At the r2SCAN+rVV10 level, the reaction O-H* + Ru(tmm)(CO)3 → O-Ru(CO)3(tmm·H)* (Ru(tmm)(CO)3 = tricarbonyl(trimethylenemethane)ruthenium) at a full inhibitor layer of benzotriazole (bound by benzotriazole + OH* → C6H4N3* + H2O; 2.1 per nm²) on amorphous SiO2 surface with an OH density of 4.1 nm⁻² (simulation cell cross-section 1.45 nm²) (remark: not checked against measurements; one patch of a glass that a learned potential made; the slab has a lower form) shows an ETS − E(separated reactants) of 0.70 eV, a transition-state energy relative to the adsorbed state of 1.48 eV, an ETS(inhibited) − ETS(uninhibited), each at its best site of 0.53 eV and a reaction energy from the separated reactants to the adsorbed products of -0.73 eV.

According to rev-vdW-DF2//r2SCAN+rVV10, the reaction GeCl2(g) → GeCl2* (addition to dangling bonds; the Ge atom bridges the two sites) at the two atoms of the upper terrace's last dimer (bare Si and bare Si) on adsorbate-free Si(001)-2×1 with SB steps in the rebonded configuration (periodic surface cell, 4.73 nm²) (remark: r2SCAN+rVV10 missed its lab check on barriers; a lower path may exist; other bonds change too; the steps were kept buckled, though a level form with spins is lower in some methods) has a saddle-point energy relative to the separated reactants of -1.00 eV and an energy barrier of the reverse step of 0.36 eV.

At the r2SCAN+rVV10 level, the reaction Hf(NEtMe)4 → HfC12H32N4(H)* (in which the surface's O-H bond parts, with what it took from the surface in brackets; Hf(NEtMe)4 = tetrakis(ethylmethylamido)hafnium) at a full inhibitor layer of acetylacetone (enol) (bound by Hacac + OH* → C5H7O2* + H2O; 3.3 per nm²), less one molecule per cell, on amorphous HfO2 surface with an OH density of 6.7 nm⁻² (simulation cell cross-section 1.19 nm²) (remark: not checked against measurements; one patch of a glass that a learned potential made) shows an ETS − E(separated reactants) of 0.08 eV and an ETS(inhibited) − ETS(uninhibited), each at its best site of 1.69 eV.

At the HSE06-D3(BJ)//r2SCAN+rVV10 level, the reaction N-H* + HfCp2Me2 → N-Hf(C5H5)2Me* + CH4 (HfCp2Me2 = bis(cyclopentadienyl)dimethylhafnium) at a full inhibitor layer of acetylacetone (enol) (bound by Hacac + NH2* → C5H7O2* + NH3; 3.4 per nm²), less one molecule per cell, on amorphous Si3N4 with 4.3 NH2 and 4.3 NH per nm² (1.16 nm² cell) (remark: not checked against measurements; its edge-sharing tetrahedra may be unusually reactive; one patch of a glass that a learned potential made; the slab has a lower form) shows an ETS − E(separated reactants) of 2.03 eV, a transition-state energy relative to the adsorbed state of 2.83 eV, an ETS(inhibited) − ETS(uninhibited), each at its best site of 2.10 eV, a reaction energy from the separated reactants to the adsorbed products of 0.57 eV and a reaction energy from the separated reactants to the separated products of -0.41 eV.

At the rev-vdW-DF2//r2SCAN+rVV10 level, the reaction HfCp2Me2 → Hf(C5H5)2Me* + Me* (HfCp2Me2 = bis(cyclopentadienyl)dimethylhafnium) at a full inhibitor layer of 3-hexyne (bound by hexyne → C6H9* + ½ H2; 3.4 per nm²) on bare W(110) slab (simulation cell cross-section 1.48 nm²) (remark: not checked against measurements) shows an ETS − E(separated reactants) of 2.58 eV, a transition-state energy relative to the adsorbed state of 3.11 eV and an ETS(inhibited) − ETS(uninhibited), each at its best site of 4.46 eV.

At the PBE0-D3(BJ) on r2SCAN+rVV10 geometries level, the reaction Si-O + HF → Si-F + H-O of one molecule with one Si-O bond in organosilicate glass (SiCOH) with CH3/Si = 1/3 (Si30C10O55H30 model) (lowest-lying among such bonds considered) (remark: barely checked against measurements; the glass is a bond-switching model; probably about 0.2 eV too low, to judge by coupled cluster on molecules) shows a ΔE‡ (relative to the separated gas molecule and glass) of 0.65 eV.

At the r2SCAN+rVV10 level, the reaction Ru(tmm)(CO)3 → Ru(tmm)(CO)2* + CO* (Ru(tmm)(CO)3 = tricarbonyl(trimethylenemethane)ruthenium) at a full inhibitor layer of hexanethiol (bound by HexSH → C6H13S* + ½ H2; 5.7 per nm²) on bare Ru(0001) slab (simulation cell cross-section 1.57 nm²) (remark: not checked against measurements; a higher saddle may lie on the way; a spectator ligand has slipped on or left its metal; the inhibitors move aside, over an unknown barrier) shows an ETS − E(separated reactants) of 1.82 eV, a transition-state energy relative to the adsorbed state of 2.13 eV and an ETS(inhibited) − ETS(uninhibited), each at its best site of 5.75 eV.

According to r2SCAN+rVV10, the reaction [C5H4N]* + Hf(NMe2)4 → NMe2* + [C5H4N]Hf(NMe2)3* (Hf(NMe2)4 = tetrakis(dimethylamido)hafnium) at a full inhibitor layer of pyridine (bound by pyridine → C5H4N* + ½ H2; 4.5 per nm²) on TiN(100) (clean surface) (simulation cell cross-section 1.78 nm²) (remark: not checked against measurements; from a constrained structure, not a true saddle) has an ETS − E(separated reactants) of 4.99 eV and a transition-state energy relative to the adsorbed state of 5.67 eV.